Simulation summary

compound  system  theory  remark  isotropic ⁷³Ge hyperfine constant [MHz]  uniaxial part (A∥ − A$_{iso}$)/2 of the Ge-73 hyperfine tensor [MHz]
rutile germanium(IV) oxide  silicon atom occupying a germanium lattice site adjacent to a missing germanium atom, charge -3, spin 1/2, about C1 symmetry, nucleus: Ge with 6 O at 1.88 to 1.93 Å, 3.16 Å from the atom with the most spin  PBEsol on HSE06 geometries  the isotropic part lacks core polarization  2.19  -0.07
diamond-cubic germanium  iron at an interstitial site, at the measured lattice, charge +1, spin 3/2, about C3v symmetry, nucleus: Ge with 4 Ge at 2.45 to 2.52 Å and 1 Fe at 2.52 Å, 2.52 Å from the atom with the most spin, mean of 3 alike  r²SCAN on HSE06 geometries  the isotropic part lacks core polarization  -1.58  0.68